r2SCAN+rVV10 run on CsKSrI4 in I4mm finished: CBM effective mass = 0.41 m0
r2SCAN+U run on CaNiF4 in C2/c finished: computed E_gap = 5.0 eV
DFT (r2SCAN) run on monoclinic La2YScO6 in #14 finished: elastic constant C44 = 83.7 GPa, elastic constant C55 = 73.1 GPa, elastic constant C66 = 72.9 GPa, elastic constant C15 = 0.6 GPa, elastic constant C25 = 9.3 GPa, elastic constant C35 = -12.0 GPa
r2SCAN+U+rVV10 run on monoclinic (NH4)2Fe(SO4)2·6H2O in #14 finished: average partial charge on nitrogen by Bader partitioning = -1.19 e, average partial charge on hydrogen by Bader partitioning = 0.59 e, average partial charge on iron by Bader partitioning = 1.54 e, average partial charge on sulfur by Bader partitioning = 4.06 e, average partial charge on oxygen by Bader partitioning = -1.36 e
r2SCAN+rVV10 run on rhombohedral Ba4NpS6 in #167 finished: size of the spin moment per neptunium atom with spin-orbit interaction included = 2.77 Bohr magnetons, total spin magnetic moment with spin-orbit coupling = 2.87 μB per formula unit
r2SCAN+rVV10 run on tetragonal SnTe3 in #129 finished: E_f = -0.1 eV/atom
DFT (r2SCAN) run on tetragonal MoPd3Pt4 in #139 finished: R(450 nm) = 67 %, R(550 nm) = 68 %, R(633 nm) = 72 %, R(650 nm) = 73 %
r2SCAN+rVV10 run on rhombohedral Y8Sb3AsTe4 in #166 finished: unscreened Drude ħω_p = 3.91 eV, minimum Drude plasma frequency over polarization directions = 3.60 eV, lowest plasmon energy = 1.40 eV, width of the transparency window above the plasmon = 0.00 eV, solar absorptance at zero transmittance = 60 %, T_lum (film thickness 10 nm) = 54 %
DFT (r2SCAN) run on monoclinic Ba2SnOF6 in #9 finished: elastic constant C46 = 3.5 GPa
DFT (r2SCAN) run on Sr2Pd4Sn3 in Cmce finished: Sr-4d N(E_F) per eV per Sr atom = 0.36, Pd-4d N(E_F) per eV per Pd atom = 0.24, Sn-5s N(E_F) per eV per Sn atom = 0.064, Sn-5p N(E_F) per eV per Sn atom = 0.53
DFT (r2SCAN) run on Pt4AgAu4 in I4/mmm finished: density of states at the Fermi level = 0.58 per eV per atom
r2SCAN+rVV10 run on 2H-VTe2 in P63/mmc finished: average Bader volume per V atom = 11.7 Å3, average Bader volume per Te atom = 32.6 Å3
DFT (r2SCAN) run on YPdPt2Ge2 in P-3m1 finished: unscreened Drude ħω_p = 5.06 eV, minimum Drude plasma frequency over polarization directions = 1.84 eV, lowest plasmon energy = 14.04 eV, Q_LSP (−ε′/ε″) at 633 nm = 0.21, solar absorptance at zero transmittance = 39 %, T_lum (film thickness 10 nm) = 36 %
r2SCAN+rVV10 run on monoclinic ReCl2F6 in #7 finished: energy above the ground-state hull = 25 meV atom⁻¹, cohesive energy = 3.62 eV/atom, mass per unit volume = 3.85 g cm⁻³, formation energy E_f calculated with spin–orbit coupling (SOC) = -1.851 eV/atom
r2SCAN+rVV10 run on α-thallium tellurite in #50 finished: Te 5p orbital occupancy per atom = 2.0, Te 5p-band center vs. VBM (occupied states) = -4.40 eV, O 2p orbital occupancy per atom = 4.9, O 2p-band center vs. VBM (occupied states) = -2.85 eV
DFT (r2SCAN) run on orthorhombic ScTi5In6 in #71 finished: Sc 3d orbital occupancy per atom = 2.0, Sc 3d-band center vs. E_F (occupied states) = -1.76 eV, Ti 3d orbital occupancy per atom = 2.9, Ti 3d-band center vs. E_F (occupied states) = -1.49 eV, In 5s orbital occupancy per atom = 1.1, In 5s-band center vs. E_F (occupied states) = -6.34 eV